Calculated properties

We ran r2SCAN, on the structure from r2SCANh, of the electrons alone, at long wavelengths on Y2SrS4 (Pnma, #62) and found that its r2SCAN refractive index is 2.336 and its r2SCAN birefringence is 0.070.
We ran HSE06 on KAuF6 (potassium hexafluoroaurate(V)) (R-3m, #166) and found that its calculated band gap Eg is 4.35 eV.
We ran PBEsol+DMFT at 600 K on FeMnNa4O6 (C2, #5) (double counting: following, kelvin: 600) and found that its magnetic-ion contribution to the states at the poorer edge of that gap is 40 %.
We ran r2SCAN+U fit to orders on Mn7SiO12 (P42/nmc, #137) (transition: Curie) and found that its mean-field estimate of the Curie point from Jij fitted to spin-configuration energies is 368 K, its Curie–Weiss temperature ΘCW from exchange parameters fitted to magnetic orderings is 355 K, its width of the magnon spectrum from mapping the energies of magnetic orders onto a spin model is 81 meV and its spin wave stiffness coefficient from exchange constants fitted to spin configurations is 79 meV Å².
We ran r2SCAN+rVV10 on Co2Cs8Se6I3 (P1, #1) (remark: the magnetic order is undecided) and found that its magnetic moment per atom is 0.00 μ_B/atom.
When Fe3Ca2O8 (C2, #5) (element: Fe) is calculated with r2SCAN, the range of ⁵⁷Fe Mössbauer isomer shifts across sites is 0.63 mm/s and the ⁵⁷Fe Mössbauer quadrupole splitting ΔEQ is 0.73 mm/s.
When As2Te3 (arsenic(III) telluride) (P21/c, #14) is calculated with r2SCAN+rVV10, the calculated band gap Eg is 0.75 eV. Experimentally, it has a band gap of 1.0 eV.
When HfCoSn (F-43m) is calculated with r2SCAN, the incompressibility is 129 GPa.
We ran r2SCAN on delafossite CuYO2 (R-3m, #166) and found that its ε∞ (r2SCAN) is 4.63.
When SnF3 (Fm-3m, #225) is calculated with r2SCAN, the magnetic moment per atom is 0.00 μ_B/atom.
When Co2CeP4 (I4/mmm, #139) is calculated with r2SCAN, the E_form is -0.76 eV per atom.
We ran r2SCAN+rVV10 on NaLaS2 (sodium lanthanum disulfide) (R-3m, #166) and found that its volumetric mass density is 3.74 g cm⁻³, its decomposition energy (negative if stable) is -43 meV/atom and its cohesive energy Ec is 5.01 eV per atom.